First-principles data

In₃AlP₃As (P3m1), under uniaxial strain of +1.5% in the [0001] direction; r²SCAN; lattice constant a 4.109 Å; lattice constant c 13.80 Å; density 4.440 g/cm³; mean distance to the nearest neighbour 2.506 Å; shortest distance from In to its first shell of neighbours 2.545 Å; longest distance from In to its first shell of neighbours 2.653 Å
C49 hafnium disilicide; r²SCAN; formation energy -0.6 eV per atom
CsK₂Co₂F₉ (P6₃/mmc); PBE+U; lattice constant a 6.172 Å; lattice constant c 14.38 Å
TiOsP (P-62m), -3% biaxial strain in the (10-10) plane; r²SCAN; lattice constant c 3.597 Å; density 11.13 g/cm³; mean distance to the nearest neighbour 2.412 Å; shortest distance from Os to its first shell of neighbours 2.331 Å; longest distance from Os to its first shell of neighbours 2.938 Å; strain normal to the (10-10) plane 2.528 %; vs experiment: unstrained TiOsP (ordered Fe2P type, P-62m): a = 6.285, c = 3.625 Å
NiAs-type AlAs (P63/mmc); LDA; density of states within about 0.2 eV of the Fermi level 0.208 states/eV per atom; mean Fermi velocity 6.766 10⁵ m/s
TlInV₄O₉ (C2/m); PBE+U; volume 14 Å³ per atom
NiCuAl (P3m1); MS2; density of states at the Fermi level 0.481 states/eV per atom; mean Fermi velocity 5.381 10⁵ m/s
In5Sn (R32), -2% biaxial strain in the (0001) plane; PBE+SOC; mean in-plane stress, positive in tension -0.225 GPa